Simulation summary

Crystal & Symmetry & Case & Functional & Remark & Result \\
\hline
amorphous In-Zn-O with In:Zn = 5:1 & - & Zn atom (bonded to 4 O and 1 H; to 4 O without the defect; 1.85 Å from the defect) at interstitial H (charge -1; as H on metal; nearest metals In at 1.8 Å, Zn at 1.9 Å, In at 2.8 Å, Zn at 2.9 Å and In at 2.9 Å) & LAK on r2SCAN geometries & such values missed their lab check; a learned potential made the glass; usually not the lowest form at this charge & electric quadrupole interaction constant C_Q(⁶⁷Zn) -15.2 MHz \\
beta-gallium oxide & C2/m & Fe_Ga-Ca_Ga pair, charge -1, spin 5/2, on the Ga site with 6 O at a mean 2.00 Å and the Ga site with 6 O at a mean 2.00 Å, about C1 symmetry, nucleus: O with 2 Ga at 1.82 to 1.92 Å and 1 Fe at 1.98 Å, 1.98 Å from the atom with the most spin & r2SCAN on HSE06 geometries & - & Voronoi spin population of the atom 0.136 electrons \\